{"compound": "amorphous GaZnO_x (Ga/Zn = 2/1)", "system": "O atom (bonded to 2 Ga and 2 Zn; 3.28 Å from the defect) at interstitial H (charge -1; as H on metal; nearest metals Zn at 1.6 Å, Ga at 1.9 Å, Ga at 2.9 Å, Ga at 2.9 Å and Ga at 3.0 Å)", "method": "r²SCAN", "remark": "such values missed their lab check; a learned potential made the glass; usually not the lowest form at this charge", "quadrupole coupling C_Q of ¹⁷O [MHz]": 1.88, "field-gradient asymmetry η": 0.79}
{"compound": "the reaction Ti(CH3CH(CH3)O)4* → Ti(CH3CH(CH3)O)3(CH3C(CH3)O)* + H* on Si/Ti-terminated C54-TiSi2(131) (axes a < b < c)", "method": "optB88-vdW//rev-vdW-DF2", "remark": "this method puts whole depositions too far uphill", "reaction energy (each species adsorbed separately) [eV]": 0.26}